According to B3PW91, C12H12N2Te2 (P-1) (at 6 GPa) has a calculated Eg of 2.2 eV. At the hybrid DFT (HSE06) level, Si5Ge6C (Pm) (at 6 GPa) shows a DOS within ~0.4 eV of EF of 0.030 states/eV per atom. At the vdW-DF-cx level, Sr2W3O8 (C2/m) (-3.6% biaxial strain in the (010) plane, other dimensions held) shows a DOS within ~0.4 eV of EF of 0.122 states/eV per atom. According to BLYP, VMnCoPt (Pmmm, #47) (remark: doubtful) has a net magnetic moment μ of 0.7 Bohr magnetons per atom. At the DFT (r2SCAN) level, Pt₇Ge₄ (Imm2, #44) shows an average volume per atom of 16 Å3/atom. At the DFT (r2SCAN) level, UCo2 (Fd-3m) shows a DOS within ~0.2 eV of EF of 0.965 states/eV per atom, a spin polarization ratio near the Fermi energy of 12.28 % and a maximum site-projected spin moment of 1.611 Bohr magnetons. According to hybrid DFT (HSE06), Ni3AuSn2 (P6/mmm) (remark: doubtful: it includes the strain energy of another functional's geometry) has an enthalpy of formation of -0.1 eV per atom. At the hybrid DFT (HSE06) level, CsRbCu2F6 (I422) (at 2 GPa) shows a calculated Eg of 0.0 eV. According to r²SCAN+D3(BJ), P₂OS₂ (C2/m, #12) has a directional harmonic mean hole mass ⟨1/mh*⟩⁻¹ of 0.950 m0. According to DFT-PBEsol, Pu₃Cd (P4mm, #99) has a net magnetic moment μ of 0.0 Bohr magnetons per atom. At the MACE-MPA-0 (machine-learned potential) level, ordered Cd₀.₈Mg₀.₂S₀.₆Te₀.₄ (Cm, #8) shows a min. optical phonon freq. at Γ (imag. as negative) of 38.55 cm⁻¹. At the vdW-DF2 level, P2Te3 (C2/m) shows a min. optical phonon freq. at Γ (imag. as negative) of -123.8 cm⁻¹. According to MACE-MPA-0 (machine-learned potential), FeMnCo₂Pt₈ (P-31m, #162) has a Voigt–Reuss–Hill shear modulus of 72.73 GPa, a Young's modulus (Voigt–Reuss–Hill average) of 197.7 GPa, an elastic stiffness coefficient c11 of 343.7 GPa, an elastic stiffness coefficient c12 of 201.9 GPa, an elastic stiffness coefficient c13 of 157.3 GPa and an elastic stiffness coefficient c33 of 378.3 GPa. According to DFT-PBEsol, MnCr₃Pt₁₂ (Im-3m, #229) has an average volume per atom of 14 Å3/atom. At the rev-vdW-DF2 level, PdSeBr (C2/m, #12) shows an enthalpy of formation of -0.4 eV per atom. At the rev-vdW-DF2 level, Ag₂TeBr₆ (R-3, #148) (R3 ordered phase, 33% dissimilar pairs) shows a DOS within ~0.4 eV of EF of 0.773 states/eV per atom and a total energy minus that of the R-3 configuration in which 67% of pairs are unlike of 168.2 meV per atom. According to SevenNet-0 (machine-learned potential), CeAsSb (P4/nmm, #129) has an enthalpy of formation of -0.9 eV per atom. According to HSE06+D3(BJ), C₆H₂I₄ (P2₁/c, #14) has a calculated Eg of 3.5 eV. According to r²SCANh, RhSnTe (P2₁/c, #14) ((010) biaxial strain, ε = +1.5%) has a calculated Eg^dir of 0.847 eV. At the DFT (r2SCAN) level, CdYCu₄ (F-43m, #216) shows a B0 of 113 GPa. At the HSEsol level, YSc₂Ga₂N₅ (R3m, #160) shows a calculated Eg^dir of 2.473 eV. At the DFT (r2SCAN) level, Pb₃ZrTiRuO₉ (Amm2, #38) shows a DOS within ~0.4 eV of EF of 0.120 states/eV per atom, a spin polarization ratio near the Fermi energy of -92.10 % and a maximum site-projected spin moment of 1.214 Bohr magnetons. According to DFT-PBEsol, Bi2InS4I (C2/m) (+3% biaxial strain in the (001) plane) has a strain energy Es of 10.85 meV per atom and a half-trace of the in-plane stress tensor (compression negative) of 2.144 GPa. According to r²SCAN+D3(BJ), SbTeBr (P3m1, #156) (same cell size and shape as SbSeBr) has a strong optical absorption onset E_onset at 10 μm⁻¹ of 1.644 eV, a reflectance at 589 nm of 44.89 %, an index of refraction at 589 nm of 4.757, an extinction coefficient at 589 nm of 1.177, an index of refraction at 193 nm of 0.756 and an extinction coefficient at 193 nm of 1.693.